Calculations on Cd2Sn2AsP3 (space group C2) with DFT-PBEsol yield a Voigt–Reuss–Hill shear modulus of 28.52 GPa, an aggregate Young's modulus Y (VRH) of 74.21 GPa, a Poisson's ratio (Voigt–Reuss–Hill average) of 0.301, a longitudinal sound speed in the polycrystalline material of 4.438 km s⁻¹ and a S-wave velocity of the polycrystalline material of 2.369 km s⁻¹.
Calculations on BeCd2STe2 (space group P63mc) with PET-OMat-S+D3(BJ) (machine-learned potential) yield a Voigt–Reuss–Hill shear modulus of 15.41 GPa, an aggregate Young's modulus Y (VRH) of 41.90 GPa, an elastic constant C11 of 67.81 GPa, an elastic constant C12 of 35.29 GPa, an elastic constant C13 of 34.84 GPa and an elastic constant C33 of 113.2 GPa.
Calculations on Zr2TiS2Se4 (space group P3m1) with rVV10 yield a Voigt–Reuss–Hill shear modulus of 22.27 GPa, an aggregate Young's modulus Y (VRH) of 55.46 GPa, an elastic constant C11 of 108.8 GPa, an elastic constant C12 of 25.71 GPa, an elastic constant C13 of 12.66 GPa and an elastic constant C33 of 43.18 GPa.
With MACE-MPA-0+D3(BJ) (machine-learned potential), we obtain for BaSr3O3 (space group R3m) a Voigt–Reuss–Hill shear modulus of 11.07 GPa, an aggregate Young's modulus Y (VRH) of 29.19 GPa, a highest Γ-point phonon frequency of the simulation cell of 334.5 1/cm, a mixing enthalpy with respect to P-43m Ba4O3 and P-43m Sr4O3 of 2.195 meV/atom, a Poisson's ratio (Voigt–Reuss–Hill average) of 0.318 and a longitudinal sound speed in the polycrystalline material of 3.299 km s⁻¹.
With PET-OMAD-S (machine-learned potential), we obtain for InBP2 (space group Pmc21) a Voigt–Reuss–Hill shear modulus of 54.86 GPa, an aggregate Young's modulus Y (VRH) of 139.1 GPa, a Poisson's ratio (Voigt–Reuss–Hill average) of 0.267, a H_V (empirical estimate) of 8.285 GPa, a longitudinal sound speed in the polycrystalline material of 6.214 km s⁻¹ and a S-wave velocity of the polycrystalline material of 3.502 km s⁻¹.
With MACE-MPA-0 (machine-learned potential), we obtain for LaTiO (space group P4/nmm) a Voigt–Reuss–Hill shear modulus of 43.27 GPa, an aggregate Young's modulus Y (VRH) of 114.0 GPa, an elastic constant C11 of 170.3 GPa, an elastic constant C12 of 96.69 GPa, an elastic constant C13 of 68.47 GPa and an elastic constant C33 of 141.8 GPa.
Calculations on GeSn4C (space group Cm) with PET-OMAD-S (machine-learned potential) yield a Voigt–Reuss–Hill shear modulus of 24.26 GPa, an aggregate Young's modulus Y (VRH) of 64.28 GPa, a Poisson's ratio (Voigt–Reuss–Hill average) of 0.325, a longitudinal sound speed in the polycrystalline material of 3.901 km s⁻¹, a S-wave velocity of the polycrystalline material of 1.988 km s⁻¹ and a Θ_D (elastic) of 226.2 K.
With DFT-PBEsol, we obtain for Y2C3N6 (space group C2/m) a Voigt–Reuss–Hill shear modulus of 45.37 GPa, an aggregate Young's modulus Y (VRH) of 119.5 GPa, a Poisson's ratio (Voigt–Reuss–Hill average) of 0.317, a longitudinal sound speed in the polycrystalline material of 6.851 km s⁻¹ and a S-wave velocity of the polycrystalline material of 3.548 km s⁻¹.
Calculations on Ti2N2S (space group P-3m1) with PET-OMAD-S (machine-learned potential) yield a Voigt–Reuss–Hill shear modulus of 89.00 GPa, an aggregate Young's modulus Y (VRH) of 228.7 GPa, an elastic constant C11 of 301.3 GPa, an elastic constant C12 of 146.5 GPa, an elastic constant C13 of 105.7 GPa and an elastic constant C33 of 282.6 GPa.
Calculations on Y2Cu3Al (space group Cm) with MACE-MPA-0 (machine-learned potential) yield a Voigt–Reuss–Hill shear modulus of 26.31 GPa, an aggregate Young's modulus Y (VRH) of 70.48 GPa, a Poisson's ratio (Voigt–Reuss–Hill average) of 0.339, a longitudinal sound speed in the polycrystalline material of 4.320 km s⁻¹, a S-wave velocity of the polycrystalline material of 2.131 km s⁻¹ and a Θ_D (elastic) of 267.5 K.
With DFT-PBEsol, we obtain for InGaSe2 (space group P-1) a Voigt–Reuss–Hill shear modulus of 9.79 GPa, an aggregate Young's modulus Y (VRH) of 25.63 GPa, a highest Γ-point phonon frequency of the simulation cell of 275.5 1/cm, a Poisson's ratio (Voigt–Reuss–Hill average) of 0.309, a longitudinal sound speed in the polycrystalline material of 2.530 km s⁻¹ and a S-wave velocity of the polycrystalline material of 1.331 km s⁻¹.
With DFT-PBEsol, we obtain for monoclinic AlNbO4 (space group C2/m) a Voigt–Reuss–Hill shear modulus of 78.30 GPa, an aggregate Young's modulus Y (VRH) of 206.1 GPa, a Poisson's ratio (Voigt–Reuss–Hill average) of 0.316, a longitudinal sound speed in the polycrystalline material of 8.197 km s⁻¹ and a S-wave velocity of the polycrystalline material of 4.251 km s⁻¹.
With PET-MAD-S 1.6 (machine-learned potential), we obtain for RbKSb2F8 (space group C2) a Voigt–Reuss–Hill shear modulus of 9.15 GPa, an aggregate Young's modulus Y (VRH) of 23.98 GPa, a Poisson's ratio (Voigt–Reuss–Hill average) of 0.311, a longitudinal sound speed in the polycrystalline material of 2.929 km s⁻¹, a S-wave velocity of the polycrystalline material of 1.535 km s⁻¹ and a Θ_D (elastic) of 193.1 K.
With MACE-MPA-0 (machine-learned potential), we obtain for Mo2W7 (space group P-3m1) a Voigt–Reuss–Hill shear modulus of 144.1 GPa, an aggregate Young's modulus Y (VRH) of 380.4 GPa, an elastic constant C11 of 538.6 GPa, an elastic constant C12 of 253.5 GPa, an elastic constant C13 of 266.2 GPa and an elastic constant C33 of 529.1 GPa.
Calculations on LiHfPtIn (space group F-43m) with PET-OMAD-S (machine-learned potential) yield a Voigt–Reuss–Hill shear modulus of 60.73 GPa, an aggregate Young's modulus Y (VRH) of 158.3 GPa, an elastic constant C11 of 178.1 GPa, an elastic constant C12 of 112.4 GPa, an elastic constant C44 of 91.57 GPa and a Poisson's ratio (Voigt–Reuss–Hill average) of 0.303.
With DFT-PBEsol, we obtain for MgPbSn2S3Se (space group Pm) a Voigt–Reuss–Hill shear modulus of 21.01 GPa, an aggregate Young's modulus Y (VRH) of 54.37 GPa, a Poisson's ratio (Voigt–Reuss–Hill average) of 0.294, a longitudinal sound speed in the polycrystalline material of 3.580 km s⁻¹, a S-wave velocity of the polycrystalline material of 1.934 km s⁻¹ and a Θ_D (elastic) of 223.4 K.